First-principles data

DFT (LDA) run on rocksalt strontium sulfide (remark: of the electrons alone, at long wavelengths) finished: index of refraction = 2.23, optical birefringence = 0.000; vs experimental value: refractive index = 2.107 (at 589 nm, 298 K)